First-principles data

Within HSE06 ΔSCF on r2SCAN+rVV10 geometries, a surface Zn atom (bonded to 3 O, and to F of the adsorbate; 0.1 Å above the adsorbate-free surface's top heavy atom; one of 2 alike) beside the adsorbed product of the step WF6 → WF5* + F* on adsorbate-free wurtzite-type ZnO(101̄0) (coverage 0.75 × 10¹⁴ cm⁻²) (remark: its lab check passed, but had no case like this; its calibration, in a metal, may not carry over; the product may have lower forms) is found to have a core-level Zn 2p3/2 binding energy (from the vacuum level of the adsorbate-free surface, calibrated to one measured line) of 1027.01 eV.